DFT results

We ran r2SCAN+rVV10 on HfCp(NMe2)3 adsorbed on α-cristobalite SiO2(101) with 4.9 F per nm² (coverage 0.61 per nm², intact) and found that its net Bader charge on the adsorbate is 0.05 e and its vacuum level shift on adsorption is -0.13 eV.